[RPBE] Heusler-type Mn3Si(110), slab: large: adsorption energy of atomic hydrogen at the GGA-RPBE level = -0.65 eV, adsorption energy of atomic sulfur at the GGA-RPBE level = -2.38 eV, ΔE_H* − ΔE_S* (RPBE) = 1.73 eV
[RPBE] C54-Si2Ti: adsorption energy of atomic hydrogen at the GGA-RPBE level = -0.119 eV